GGA-PBEsol predicts that a neutral nitrogen monovacancy (V_N) (site 5 of 6) in InAlN2 in P3m1, #156 (36 atoms/cell) has a mean outward NN displacement Δr around the defect of 0.026 Å and a maximum displacement of a host atom from its unrelaxed position of 0.351 Å. r²SCAN predicts that a neutral Zn-on-Cd antisite in CdZnS2 in P-4m2 (32-atom cell) has a mean outward NN displacement Δr around the defect of -0.163 Å and a maximum displacement of a host atom from its unrelaxed position of 0.163 Å.